Br⁻ production by DEA to gas-phase GeBr4 with GeBr3 as the neutral fragment by B2GP-PLYP-D3(BJ)//ωB97X-D3(BJ) (remark: not checked against measurements) -> thermochemical threshold energy at 0 K -0.17 eV
gas-phase ion-pair dissociation e⁻ + MoF2Cl3 → MoFCl3⁺ + F⁻ + e⁻ by ωB97M-V//ωB97X-D3(BJ) (remark: not checked against measurements) -> thermochemical threshold energy at 0 K 9.19 eV
O⁻ production by DEA to gas-phase SbO(OH) with Sb(OH) as the neutral fragment by B2GP-PLYP-D3(BJ)//ωB97X-D3(BJ) (remark: not checked against measurements) -> thermochemical threshold energy at 0 K 3.47 eV
the gas-phase ion-pair formation e⁻ + ScCl2I → ScClI⁺ + Cl⁻ + e⁻ by r2SCAN-D4//ωB97X-D3(BJ) (remark: not checked against measurements) -> thermochemical threshold energy at 0 K 8.52 eV